DFT results

| formula | symmetry | functional | remark | ΔHf [eV/atom] |
|---|---|---|---|---|
| ZrAuAg₂ | I4̄m2, #119 | r2SCAN+SOC | - | -0.2 |
| Fe3Ni3Ga2 | Fmmm | DFT-PBEsol | doubtful: it relaxed to a cell whose proportions differ from the given one's by over 8% | -0.2 |